Crystal	Space group	Functional	Calculated offset of the lowest direct gap above the band gap Eg in a free-standing single layer [eV]	Isolated-layer ionization energy IE (work function if metallic) [eV]	Work function difference ΔΦ between the two faces of a free-standing layer [eV]	Calculated ΔEg (free-standing 1L − bulk) [eV]	net sheet magnetisation of a free-standing layer [μB per nm²]
Cd₇Te₆Br₂	P4̄m2, No. 115	r2SCAN+rVV10	0.00	6.29	0.00	0.20	0